Calculated properties

RbLaTiO4 [#129]; HSE; theoretical band gap 4.07 eV